Relaxed structures from a DFT study of interstitial H near the interface of pseudomorphic Al0.5Ga0.5N on GaN(0001)

They can include metastable forms and reference structures, such as a clean host or a free molecule. Learned potentials proposed many of the starting structures, and made any amorphous part.

A periodic cell (Al80Ga240HN320, charge -1), relaxed in HSE06:
641
Lattice="12.7344 11.0283 0 -12.7344 11.0283 0 0 0 25.6158" pbc="T T T"
N 0.001 1.838 0.724
N -4.779 4.594 0.679
N -1.591 4.596 0.722
N 1.589 4.593 0.675
N 4.777 4.596 0.722
N -6.371 7.352 0.68
N -3.184 7.354 0.722
N -0.004 7.351 0.675
N 3.185 7.353 0.719
N 6.366 7.351 0.677
N -11.141 10.111 0.726
N -7.962 10.109 0.681
N -4.775 10.111 0.723
N -1.596 10.109 0.675
N 1.593 10.112 0.719
N 4.773 10.109 0.675
N 7.961 10.111 0.723
N 11.14 10.108 0.681
N -9.554 12.864 0.679
N -6.366 12.867 0.724
N -3.187 12.866 0.678
N 0.001 12.869 0.721
N 3.181 12.867 0.677
N 6.369 12.868 0.723
N 9.548 12.865 0.68
N -4.778 15.622 0.679
N -1.591 15.626 0.724
N 1.589 15.624 0.679
N 4.777 15.626 0.724
N -3.182 18.383 0.724
N -0.003 18.38 0.681
N 3.185 18.383 0.725
Ga -3.19 3.673 1.333
Ga 0.004 3.679 1.344
Ga 3.178 3.673 1.331
Ga -4.782 6.431 1.332
Ga -1.588 6.436 1.343
Ga 1.586 6.43 1.328
Ga 4.78 6.436 1.343
Ga -9.547 9.194 1.349
Ga -6.373 9.188 1.334
Ga -3.18 9.194 1.344
Ga -0.006 9.188 1.328
Ga 3.188 9.194 1.341
Ga 6.362 9.188 1.33
Ga 9.555 9.194 1.348
Ga -7.965 11.945 1.335
Ga -1.598 11.945 1.33
Ga 4.77 11.945 1.33
Ga 11.137 11.945 1.335
Ga -11.138 11.951 1.348
Ga -4.771 11.951 1.347
Ga 1.596 11.951 1.343
Ga 7.963 11.951 1.347
Ga -6.363 14.707 1.346
Ga -3.189 14.702 1.334
Ga 0.004 14.708 1.346
Ga 3.178 14.703 1.332
Ga 6.371 14.708 1.347
Ga -4.781 17.459 1.333
Ga -1.588 17.465 1.348
Ga 1.586 17.46 1.335
Ga 4.78 17.465 1.348
Ga -0.006 20.217 1.335
N -3.188 3.674 3.292
N 0.001 3.676 3.297
N 3.181 3.674 3.289
N -4.78 6.432 3.292
N -1.593 6.433 3.296
N 1.589 6.431 3.285
N 4.779 6.433 3.296
N -9.55 9.193 3.304
N -6.37 9.19 3.294
N -3.184 9.192 3.296
N -0.004 9.19 3.285
N 3.186 9.192 3.293
N 6.366 9.19 3.288
N 9.552 9.192 3.303
N -11.142 11.949 3.303
N -7.962 11.947 3.295
N -4.774 11.948 3.302
N -1.595 11.947 3.288
N 4.774 11.947 3.288
N 7.959 11.948 3.302
N 11.14 11.947 3.295
N 1.593 11.951 3.296
N -6.364 14.704 3.3
N -3.186 14.703 3.293
N 0.001 14.708 3.299
N 3.181 14.706 3.291
N 6.367 14.706 3.301
N -4.776 17.46 3.292
N -1.59 17.464 3.302
N 1.589 17.462 3.294
N 4.776 17.464 3.302
N -0.003 20.219 3.296
Ga -0.002 1.839 3.933
Ga -4.776 4.596 3.934
Ga -1.594 4.593 3.927
Ga 1.592 4.595 3.93
Ga 4.774 4.593 3.927
Ga -6.367 7.354 3.935
Ga -3.187 7.353 3.927
Ga 0 7.353 3.926
Ga 3.182 7.351 3.923
Ga 6.369 7.354 3.93
Ga -11.144 10.11 3.933
Ga -7.958 10.111 3.937
Ga -4.776 10.109 3.933
Ga -1.592 10.11 3.929
Ga 1.59 10.11 3.923
Ga 4.776 10.111 3.929
Ga 7.956 10.109 3.933
Ga 11.142 10.111 3.937
Ga -9.551 12.868 3.936
Ga -6.368 12.866 3.932
Ga -3.182 12.867 3.935
Ga -0.003 12.867 3.927
Ga 3.185 12.868 3.93
Ga 6.364 12.866 3.932
Ga 9.55 12.867 3.936
Ga -4.775 15.624 3.934
Ga -1.594 15.624 3.931
Ga 1.592 15.625 3.934
Ga 4.774 15.624 3.931
Ga -3.185 18.381 3.932
Ga 0 18.382 3.936
Ga 3.182 18.381 3.933
N -0.002 1.839 5.891
N -4.778 4.595 5.89
N -1.594 4.589 5.882
N 1.591 4.593 5.882
N 4.775 4.589 5.882
N -6.369 7.354 5.891
N -3.19 7.354 5.881
N -0.004 7.351 5.878
N 3.185 7.35 5.876
N 6.371 7.355 5.883
N -11.144 10.111 5.892
N -7.959 10.111 5.893
N -4.775 10.109 5.89
N -1.594 10.111 5.882
N 1.59 10.112 5.875
N 4.777 10.111 5.882
N 7.956 10.109 5.89
N 11.141 10.111 5.893
N -9.551 12.868 5.893
N -6.367 12.865 5.89
N -3.183 12.866 5.892
N -0.006 12.87 5.881
N 3.187 12.87 5.883
N 6.364 12.866 5.89
N 9.548 12.865 5.892
N -4.775 15.623 5.89
N -1.594 15.625 5.889
N 1.591 15.625 5.89
N 4.774 15.625 5.889
N -3.184 18.382 5.889
N 0 18.383 5.892
N 3.182 18.382 5.891
Ga -3.185 3.676 6.526
Ga 0.001 3.68 6.529
Ga 3.181 3.68 6.53
Ga -4.777 6.434 6.526
Ga -1.599 6.43 6.512
Ga 1.591 6.433 6.515
Ga 4.779 6.43 6.512
Ga -9.552 9.192 6.528
Ga -6.366 9.192 6.528
Ga -3.18 9.19 6.529
Ga -0.001 9.191 6.515
Ga 3.182 9.19 6.515
Ga 6.362 9.191 6.529
Ga 9.547 9.191 6.528
Ga -7.96 11.95 6.529
Ga -4.775 11.946 6.528
Ga -1.59 11.944 6.529
Ga 4.773 11.944 6.529
Ga 7.955 11.946 6.528
Ga 11.142 11.95 6.529
Ga -11.144 11.95 6.529
Ga 1.59 11.953 6.512
Ga -6.368 14.704 6.526
Ga -3.183 14.703 6.527
Ga -0.002 14.704 6.525
Ga 3.183 14.705 6.525
Ga 6.365 14.703 6.527
Ga -4.776 17.462 6.526
Ga -1.593 17.462 6.526
Ga 1.591 17.462 6.527
Ga 4.774 17.462 6.526
Ga -0.001 20.221 6.528
N -3.189 3.672 8.481
N 0.002 3.682 8.487
N 3.179 3.682 8.485
N -4.782 6.432 8.481
N -1.611 6.422 8.457
N 1.591 6.434 8.459
N 4.792 6.422 8.458
N -9.552 9.193 8.487
N -6.366 9.193 8.485
N -3.178 9.19 8.487
N 0 9.189 8.459
N 3.181 9.189 8.46
N 6.359 9.19 8.485
N 9.547 9.192 8.487
N -4.773 11.945 8.486
N -1.589 11.941 8.484
N 4.77 11.941 8.485
N 7.954 11.945 8.486
N -11.144 11.951 8.487
N -7.96 11.95 8.485
N 1.59 11.967 8.457
N 11.142 11.95 8.485
N -6.364 14.7 8.483
N -3.182 14.702 8.483
N -0.002 14.709 8.482
N 3.183 14.709 8.48
N 6.363 14.701 8.486
N -4.771 17.46 8.481
N -1.592 17.464 8.485
N 1.591 17.465 8.483
N 4.772 17.464 8.485
N -0.001 20.222 8.484
Ga -0.002 1.846 9.124
Ga -4.778 4.594 9.118
Ga -1.597 4.595 9.119
Ga 1.592 4.616 9.14
Ga 4.776 4.595 9.119
Ga -3.186 7.349 9.119
Ga -0.013 7.345 9.089
Ga 3.194 7.344 9.092
Ga -6.368 7.354 9.118
Ga 6.367 7.35 9.116
Ga -11.145 10.114 9.122
Ga -7.957 10.113 9.119
Ga -4.769 10.106 9.124
Ga -1.574 10.099 9.14
Ga 1.59 10.123 9.092
Ga 4.757 10.099 9.14
Ga 7.948 10.106 9.124
Ga 11.14 10.113 9.119
Ga -9.552 12.875 9.122
Ga -6.365 12.864 9.122
Ga -3.177 12.861 9.121
Ga 0 12.867 9.119
Ga 3.181 12.868 9.116
Ga 6.358 12.86 9.124
Ga 9.546 12.865 9.119
Ga -4.773 15.622 9.118
Ga -1.594 15.624 9.12
Ga 1.592 15.625 9.117
Ga 4.772 15.624 9.12
Ga -3.186 18.381 9.121
Ga 0 18.384 9.118
Ga 3.181 18.382 9.121
N -0.074 7.31 11.003
N 3.253 7.308 11.009
N 1.588 10.192 11.009
N -0.003 1.845 11.084
N -4.781 4.592 11.075
N -1.609 4.576 11.078
N 1.593 4.635 11.092
N 4.785 4.576 11.078
N -3.208 7.347 11.078
N 6.389 7.349 11.072
N -6.373 7.356 11.075
N -11.147 10.112 11.082
N -7.957 10.113 11.076
N -4.77 10.104 11.083
N -1.556 10.09 11.092
N 4.742 10.09 11.092
N 7.946 10.104 11.083
N 11.142 10.113 11.076
N -9.551 12.875 11.078
N -6.364 12.858 11.081
N -3.174 12.861 11.078
N -0.011 12.884 11.077
N 3.192 12.887 11.072
N 6.355 12.858 11.083
N 9.545 12.86 11.075
N -4.768 15.621 11.075
N -1.596 15.629 11.08
N 1.592 15.631 11.075
N 4.772 15.629 11.08
N -3.181 18.382 11.08
N 0.002 18.386 11.075
N 3.178 18.383 11.081
Ga -3.193 3.668 11.718
Ga 0.012 3.7 11.708
Ga 3.169 3.697 11.718
Ga -4.787 6.431 11.718
Ga -1.61 6.423 11.692
Ga 4.794 6.423 11.693
Ga 3.078 9.13 11.742
Ga -9.55 9.196 11.707
Ga -6.365 9.191 11.717
Ga -3.157 9.189 11.707
Ga 6.338 9.186 11.718
Ga 9.545 9.194 11.706
Ga -4.767 11.943 11.708
Ga -1.581 11.924 11.718
Ga 4.757 11.924 11.718
Ga 7.951 11.943 11.708
Ga -11.142 11.956 11.708
Ga -7.963 11.952 11.717
Ga 1.592 11.969 11.692
Ga 11.139 11.952 11.717
Ga -6.361 14.698 11.707
Ga -3.182 14.697 11.717
Ga -0.002 14.711 11.707
Ga 3.182 14.709 11.718
Ga 6.362 14.7 11.706
Ga -4.772 17.459 11.718
Ga -1.59 17.466 11.707
Ga 1.588 17.464 11.718
Ga 4.774 17.466 11.707
Ga -0.005 20.221 11.717
Ga 1.587 6.555 11.752
Ga 0.103 9.126 11.752
H 1.589 8.27 12.391
N 3.157 3.648 13.691
N -3.216 3.658 13.688
N 0.026 3.683 13.668
N -4.808 6.416 13.688
N 1.56 6.366 13.748
N -1.562 6.451 13.658
N 4.805 6.451 13.658
N -9.522 9.208 13.663
N -6.402 9.172 13.687
N -3.165 9.21 13.668
N -0.074 9.197 13.748
N 3.254 9.232 13.721
N 6.346 9.175 13.692
N 9.584 9.207 13.663
N -7.989 11.927 13.687
N -1.629 11.939 13.691
N 4.75 11.939 13.692
N 11.109 11.927 13.687
N -11.113 11.963 13.665
N -4.747 11.966 13.665
N 1.621 11.966 13.658
N 7.99 11.966 13.665
N -6.336 14.721 13.665
N -3.215 14.691 13.687
N 0.029 14.725 13.664
N 3.152 14.69 13.688
N 6.397 14.726 13.663
N -4.805 17.444 13.688
N 1.56 17.446 13.687
N -1.561 17.481 13.664
N 4.804 17.481 13.664
N -0.031 20.201 13.687
Ga -0.001 1.837 14.28
Al -4.777 4.596 14.266
Ga -1.587 4.6 14.277
Al 1.59 4.573 14.283
Ga 4.773 4.6 14.276
Al -6.369 7.352 14.267
Ga -3.177 7.356 14.277
Al 0.007 7.357 14.271
Ga 3.173 7.359 14.279
Al 6.361 7.353 14.264
Ga -11.141 10.111 14.28
Al -7.961 10.108 14.266
Ga -4.778 10.11 14.28
Al -1.612 10.12 14.283
Ga 1.592 10.098 14.279
Al 4.792 10.12 14.283
Ga 7.964 10.11 14.279
Al 11.14 10.108 14.266
Al -9.55 12.863 14.267
Ga -6.366 12.869 14.28
Al -3.187 12.87 14.266
Ga 0.003 12.863 14.276
Al 3.18 12.862 14.264
Ga 6.369 12.872 14.279
Al 9.548 12.866 14.267
Al -4.779 15.624 14.266
Ga -1.59 15.625 14.28
Al 1.589 15.623 14.266
Ga 4.776 15.625 14.28
Ga -3.183 18.382 14.28
Al -0.002 18.381 14.267
Ga 3.185 18.383 14.28
N 0.026 1.849 16.242
N -4.809 4.578 16.165
N -1.564 4.611 16.242
N 1.559 4.559 16.184
N 4.804 4.611 16.241
N -6.402 7.334 16.165
N -0.037 7.332 16.177
N 6.335 7.334 16.166
N -3.157 7.37 16.242
N -11.115 10.124 16.241
N -7.994 10.089 16.165
N -4.753 10.127 16.242
N -1.64 10.101 16.184
N 1.619 10.13 16.25
N 4.757 10.1 16.184
N 7.992 10.127 16.242
N 11.111 10.089 16.165
N -9.583 12.842 16.166
N 3.151 12.85 16.166
N 9.518 12.847 16.166
N -6.341 12.883 16.241
N -3.22 12.852 16.166
N 0.027 12.885 16.241
N 6.398 12.887 16.242
N -4.809 15.606 16.165
N -1.564 15.642 16.241
N 1.558 15.607 16.165
N 4.803 15.641 16.241
N -3.155 18.398 16.241
N -0.033 18.362 16.165
N 3.211 18.397 16.24
N 3.214 7.367 16.25
Ga -3.193 3.672 16.805
Al 0.002 3.674 16.807
Ga 3.176 3.666 16.81
Ga -4.784 6.429 16.805
Al -1.588 6.437 16.803
Ga 1.582 6.423 16.799
Al 4.778 6.437 16.802
Al -9.547 9.193 16.802
Ga -6.379 9.185 16.806
Al -3.185 9.194 16.807
Ga -0.014 9.188 16.799
Al 3.191 9.196 16.796
Ga 6.362 9.186 16.81
Al 9.556 9.193 16.802
Al -11.138 11.949 16.802
Ga -7.969 11.941 16.806
Ga -1.604 11.948 16.81
Al 1.596 11.95 16.802
Ga 4.768 11.948 16.81
Ga 11.132 11.941 16.806
Al -4.772 11.951 16.802
Al 7.964 11.951 16.802
Al -6.364 14.708 16.801
Ga -3.195 14.701 16.806
Al 0.004 14.707 16.801
Ga 3.173 14.699 16.805
Al 6.373 14.709 16.802
Ga -4.787 17.457 16.805
Al -1.588 17.465 16.802
Ga 1.582 17.456 16.806
Al 4.78 17.465 16.802
Ga -0.01 20.213 16.806
N 0.03 3.692 18.703
N -1.562 6.452 18.701
N 4.811 6.452 18.7
N -9.518 9.21 18.698
N -3.155 9.209 18.703
N 3.219 9.211 18.698
N 9.586 9.21 18.699
N -11.109 11.966 18.699
N -4.743 11.968 18.699
N 1.625 11.971 18.7
N 7.993 11.968 18.699
N -6.333 14.724 18.698
N 0.033 14.727 18.698
N 6.4 14.726 18.698
N -1.558 17.482 18.698
N 4.808 17.482 18.698
N -3.217 3.657 18.767
N 3.154 3.655 18.772
N -4.81 6.415 18.767
N 1.559 6.413 18.768
N -6.402 9.172 18.768
N -0.034 9.174 18.768
N 6.339 9.172 18.772
N -7.991 11.928 18.768
N -1.625 11.934 18.772
N 4.744 11.934 18.772
N 11.109 11.928 18.768
N -3.216 14.688 18.768
N 3.151 14.689 18.767
N -4.806 17.444 18.767
N 1.559 17.445 18.767
N -0.032 20.2 18.767
Ga 0.007 1.841 19.336
Al -4.782 4.593 19.333
Ga -1.586 4.6 19.335
Al 1.585 4.592 19.331
Ga 4.784 4.6 19.334
Al -6.374 7.349 19.334
Al -0.006 7.35 19.329
Al 6.361 7.349 19.334
Ga -3.177 7.357 19.335
Ga 3.19 7.357 19.328
Ga -11.135 10.114 19.335
Al -7.966 10.106 19.334
Ga -4.77 10.115 19.335
Al -1.599 10.107 19.331
Ga 1.599 10.114 19.328
Al 4.769 10.107 19.331
Ga 7.968 10.115 19.335
Al 11.136 10.106 19.334
Al -9.557 12.862 19.335
Ga -6.36 12.872 19.334
Al -3.191 12.865 19.335
Ga 0.008 12.873 19.334
Al 3.177 12.865 19.334
Ga 6.375 12.873 19.335
Al 9.544 12.863 19.334
Al -4.782 15.621 19.333
Ga -1.584 15.629 19.334
Al 1.585 15.621 19.333
Ga 4.783 15.629 19.334
Ga -3.176 18.385 19.334
Al -0.006 18.378 19.334
Ga 3.191 18.386 19.334
N -4.811 4.576 21.227
N 1.556 4.574 21.226
N -6.404 7.333 21.227
N -0.036 7.332 21.225
N 6.333 7.332 21.228
N -7.995 10.089 21.228
N -1.629 10.091 21.226
N 4.741 10.09 21.226
N 11.107 10.089 21.228
N -9.587 12.844 21.228
N -3.221 12.848 21.228
N 3.148 12.848 21.228
N 9.516 12.846 21.227
N -4.811 15.604 21.227
N 1.556 15.605 21.227
N -0.036 18.361 21.227
N 0.03 1.854 21.298
N -1.563 4.612 21.298
N 4.806 4.612 21.297
N -3.155 7.37 21.298
N 3.214 7.37 21.294
N -11.113 10.126 21.297
N -4.748 10.128 21.298
N 1.621 10.128 21.294
N 7.99 10.128 21.298
N -6.338 12.884 21.297
N 0.029 12.886 21.297
N 6.398 12.885 21.297
N -1.562 15.642 21.297
N 4.805 15.642 21.297
N -3.153 18.399 21.297
N 3.213 18.399 21.297
Ga -3.195 3.671 21.863
Al 0.004 3.679 21.863
Ga 3.173 3.67 21.861
Ga -4.787 6.428 21.863
Al -1.587 6.437 21.863
Ga 1.581 6.428 21.858
Al 4.779 6.437 21.862
Al -9.547 9.194 21.866
Ga -6.378 9.185 21.864
Al -3.18 9.194 21.863
Ga -0.011 9.185 21.858
Al 3.188 9.194 21.86
Ga 6.357 9.185 21.861
Al 9.556 9.194 21.865
Al -11.138 11.95 21.866
Ga -7.97 11.942 21.864
Ga -1.603 11.942 21.861
Ga 4.765 11.942 21.861
Ga 11.132 11.942 21.864
Al -4.772 11.951 21.865
Al 1.596 11.951 21.862
Al 7.964 11.951 21.865
Al -6.363 14.708 21.865
Ga -3.194 14.7 21.863
Al 0.004 14.708 21.864
Ga 3.173 14.7 21.863
Al 6.372 14.708 21.865
Ga -4.786 17.456 21.863
Al -1.587 17.465 21.865
Ga 1.581 17.456 21.864
Al 4.78 17.465 21.865
Ga -0.011 20.213 21.864
N -3.219 3.657 23.822
N 0.034 3.696 23.759
N 3.149 3.656 23.821
N -4.811 6.414 23.822
N 1.557 6.414 23.818
N -1.558 6.454 23.758
N 4.811 6.454 23.758
N -9.516 9.211 23.761
N -6.402 9.171 23.823
N -3.15 9.211 23.759
N -0.035 9.171 23.818
N 3.219 9.211 23.756
N 6.334 9.171 23.82
N 9.586 9.211 23.76
N -7.993 11.928 23.823
N -1.627 11.929 23.82
N 4.741 11.929 23.82
N 11.108 11.928 23.823
N -11.108 11.967 23.761
N -4.741 11.968 23.76
N 1.626 11.969 23.758
N 7.994 11.968 23.76
N -6.332 14.725 23.76
N -3.218 14.686 23.822
N 0.035 14.727 23.76
N 3.149 14.687 23.822
N 6.401 14.726 23.76
N -4.809 17.442 23.822
N 1.557 17.443 23.823
N -1.557 17.483 23.76
N 4.809 17.483 23.76
N -0.034 20.2 23.823
Ga 0.005 1.841 24.388
Al -4.78 4.594 24.397
Ga -1.587 4.598 24.386
Al 1.588 4.593 24.394
Ga 4.78 4.599 24.386
Al -6.372 7.351 24.397
Ga -3.179 7.356 24.386
Al -0.004 7.351 24.392
Ga 3.188 7.356 24.384
Al 6.363 7.351 24.395
Ga -11.138 10.113 24.39
Al -7.963 10.108 24.398
Ga -4.771 10.113 24.388
Al -1.596 10.108 24.393
Ga 1.596 10.113 24.384
Al 4.771 10.108 24.393
Ga 7.964 10.113 24.387
Al 11.138 10.108 24.398
Al -9.555 12.864 24.397
Ga -6.362 12.87 24.389
Al -3.188 12.865 24.396
Ga 0.005 12.87 24.386
Al 3.179 12.865 24.395
Ga 6.372 12.87 24.387
Al 9.547 12.865 24.397
Al -4.779 15.622 24.397
Ga -1.587 15.627 24.388
Al 1.588 15.623 24.397
Ga 4.78 15.627 24.388
Ga -3.179 18.384 24.389
Al -0.004 18.379 24.398
Ga 3.188 18.384 24.389
